DFT results

Nb2CN (No. 187) by DFT-PBEsol -> electronic DOS in a window of about ±0.4 eV centered on the Fermi energy 0.485 states/eV per atom
SbAs7 (Pm) by PBE+D3(BJ) (remark: doubtful) -> electronic DOS in a window of about ±0.4 eV centered on the Fermi energy 0.135 states/eV per atom
Ta2NbMoCo12 (No. 44) by DFT-PBE (remark: doubtful: the average over energy may be far from the value at the Fermi level itself, and can even change the other way) -> electronic DOS in a window of about ±0.4 eV centered on the Fermi energy 1.048 states/eV per atom
TiTaAlC (No. 186) by DFT-PBE -> electronic DOS in a window of about ±0.4 eV centered on the Fermi energy 0.351 states/eV per atom
Co2PtNi3Si6 (Pm), neutral Co-on-Si antisite (site 2 of 6), 24-atom cell by DFT-PBE -> electronic DOS in a window of about ±0.4 eV centered on the Fermi energy 0.521 states/eV per atom, degree of spin polarisation around E_F -2.26 %, net magnetic moment of the simulation cell (spin only) 0.567 Bohr magnetons, largest local magnetic moment (spin contribution) 0.605 Bohr magnetons
Ta3NbC4 (No. 139) by DFT-r2SCAN -> electronic DOS in a window of about ±0.4 eV centered on the Fermi energy 0.309 states/eV per atom
6R-CaSi2 (R-3m), Sr substituting for Ca, 1 in 8 by DFT-r2SCAN -> electronic DOS in a window of about ±0.4 eV centered on the Fermi energy 0.139 states/eV per atom
rock-salt LaSe (Fm-3m), P substituting for Se, 1 in 16 by DFT-PBE -> electronic DOS in a window of about ±0.4 eV centered on the Fermi energy 0.607 states/eV per atom
Si4GeC3 (No. 215) by rSCAN (remark: doubtful) -> electronic DOS in a window of about ±0.4 eV centered on the Fermi energy 0.091 states/eV per atom
In2NSb (No. 115), As_N center, 1 out of 8 by DFT-PBEsol -> electronic DOS in a window of about ±0.4 eV centered on the Fermi energy 0.403 states/eV per atom
InAl2N2P (No. 156), Ge_N center (next to 1 Al), 1 out of 8 by BLYP -> electronic DOS in a window of about ±0.4 eV centered on the Fermi energy 0.169 states/eV per atom
TaWSi2C4 (No. 156), neutral Va_Ta center, supercell size: 32 atoms by DFT-PBE -> electronic DOS in a window of about ±0.4 eV centered on the Fermi energy 0.305 states/eV per atom
Mg2Sn2As3 (R3m), neutral Mg vacancy (3-fold site), 28-atom cell by DFT-PBE -> electronic DOS in a window of about ±0.4 eV centered on the Fermi energy 0.366 states/eV per atom
PbNi3SnS2 (R-3m), Cu substituting for Pb, 1 in 4 by rev-vdW-DF2 (remark: doubtful) -> electronic DOS in a window of about ±0.4 eV centered on the Fermi energy 0.524 states/eV per atom
TaMo3S6Se2 (Pm) by optB88-vdW (remark: doubtful) -> electronic DOS in a window of about ±0.4 eV centered on the Fermi energy 0.256 states/eV per atom
WN (P63mc), (10-10) surface, 7.6 Å film by DFT-PBEsol -> electronic DOS in a window of about ±0.4 eV centered on the Fermi energy 0.597 states/eV per atom
La2Ni5Cu5 (No. 38) by PW91 -> electronic DOS in a window of about ±0.4 eV centered on the Fermi energy 0.554 states/eV per atom
rock-salt aluminium arsenide (No. 225) by DFT-r2SCAN (remark: doubtful) -> electronic DOS in a window of about ±0.4 eV centered on the Fermi energy 0.284 states/eV per atom
Cr4Mo3WN8 (No. 164) by DFT-PBE (remark: doubtful) -> electronic DOS in a window of about ±0.4 eV centered on the Fermi energy 0.677 states/eV per atom
NiCuAl2 (No. 10) by DFT-PBE -> electronic DOS in a window of about ±0.4 eV centered on the Fermi energy 0.370 states/eV per atom
Ba3TaTi2O9 (No. 123), neutral Va_O center (site 2 of 4), supercell size: 30 atoms by DFT-PBE -> electronic DOS in a window of about ±0.4 eV centered on the Fermi energy 0.327 states/eV per atom
Mo (Im-3m), Pb substituting for Mo, 6.25% Pb by DFT-PBE -> electronic DOS in a window of about ±0.4 eV centered on the Fermi energy 0.664 states/eV per atom
Al2Cu (No. 164), neutral N_i center, supercell size: 27 atoms by DFT (LDA) -> electronic DOS in a window of about ±0.4 eV centered on the Fermi energy 0.288 states/eV per atom
cubic tantalum(IV) carbide, N_C center, 1 out of 16 by DFT-r2SCAN -> electronic DOS in a window of about ±0.4 eV centered on the Fermi energy 0.279 states/eV per atom
MnFe2Pt4Ni5 (No. 99), Au_Ni center (next to 4 Fe, 4 Ni and 4 Pt), with 10% gold by WC -> electronic DOS in a window of about ±0.4 eV centered on the Fermi energy 0.863 states/eV per atom, degree of spin polarisation around E_F -36.45 %, net magnetic moment of the simulation cell (spin only) 28.29 Bohr magnetons, largest local magnetic moment (spin contribution) 3.432 Bohr magnetons
YTiSi (No. 129), neutral H_i center, supercell size: 24 atoms by DFT-PBE -> electronic DOS in a window of about ±0.4 eV centered on the Fermi energy 0.970 states/eV per atom, degree of spin polarisation around E_F -4.27 %, largest local magnetic moment (spin contribution) 0.333 Bohr magnetons
Si8C7Ge (No. 6), B_Si center (site 1 of 8), 1 out of 16 by DFT-r2SCAN -> electronic DOS in a window of about ±0.4 eV centered on the Fermi energy 0.014 states/eV per atom
TaSnS4 (No. 164), neutral H_i center, supercell size: 24 atoms by r²SCAN+D3(BJ) -> electronic DOS in a window of about ±0.4 eV centered on the Fermi energy 0.241 states/eV per atom
Pd2GeSi (No. 26) by DFT-PBE -> electronic DOS in a window of about ±0.4 eV centered on the Fermi energy 0.260 states/eV per atom
MoSi3C4 (No. 156), neutral Va_Si center (site 1 of 3), supercell size: 32 atoms by DFT-r2SCAN (remark: doubtful: the average over energy may be far from the value at the Fermi level itself, and can even change the other way) -> electronic DOS in a window of about ±0.4 eV centered on the Fermi energy 0.258 states/eV per atom
TiWAl6 (No. 123), Mo_W center, 1 out of 4 by DFT-PBEsol -> electronic DOS in a window of about ±0.4 eV centered on the Fermi energy 0.365 states/eV per atom
TaWSi4 (No. 65) by DFT-PBE -> electronic DOS in a window of about ±0.4 eV centered on the Fermi energy 0.247 states/eV per atom